First-principles data

r2SCAN+D3(BJ) run on InBiSTe2 in No. 160 finished: energy of formation = -0.39 eV/atom
AM05 run on Rb2PNO6 in No. 6 finished: energy of formation = -1.57 eV/atom
PBEsol run on Nb3Hf3C2N4 in No. 8 finished: energy of formation = -1.39 eV/atom
PBE+D3(BJ) run on Al3P2Sb in No. 44 finished: energy of formation = -0.41 eV/atom
PET-OMAD-S (machine-learned potential) run on ZnHgTe2 in No. 166 finished: energy of formation = -0.11 eV/atom
LDA run on TiCd in P4/nmm (remark: doubtful: it includes the strain energy of another functional's geometry) finished: energy of formation = -0.06 eV/atom
PBEsol run on rutile-type CrO2, started as Pnnm finished: energy of formation = -1.99 eV/atom; vs observed: formation enthalpy -590 kJ/mol (298 K)
PBE run on BiSbSTe2, free-standing 2D crystal finished: energy of formation = -0.18 eV/atom
PET-MAD-S 1.6 (machine-learned potential) run on Pb2YPS6 in No. 225 finished: energy of formation = -0.57 eV/atom
PBE run on Cu2AgAl in No. 10 finished: energy of formation = -0.04 eV/atom
PBEsol run on Mn4Li12SO11 in No. 38 (remark: not the ground state) finished: energy of formation = -1.75 eV/atom
PBE run on Ga10MoNb in No. 148 (remark: doubtful: it includes the strain energy of another functional's geometry) finished: energy of formation = -0.09 eV/atom
rSCAN run on Co3Rh in No. 187 (remark: doubtful: it includes the strain energy of another functional's geometry) finished: energy of formation = 0.04 eV/atom
MACE-MPA-0 (machine-learned potential) run on NiAs-type ZrTe finished: energy of formation = -0.87 eV/atom
r2SCAN+rVV10 run on SnNi in No. 62 (remark: doubtful: it includes the strain energy of another functional's geometry) finished: energy of formation = -0.18 eV/atom; vs observed: SnNi (phase not stated): formation enthalpy -62.7 kJ/mol (298 K)
PBE run on Hf2LaKO6 in No. 123 finished: energy of formation = -3.32 eV/atom